{"compound": "diamond cubic silicon", "system": "point defect Scᵢ, charge 0, spin 3/2, about Td symmetry", "method": "DD-PBE0 on HSE06 geometries", "remark": "the ground state is unsure; sensitive to the k-mesh", "sum of Sc atomic spin populations [electrons]": 0.59, "sum of Si atomic spin populations [electrons]": 2.41}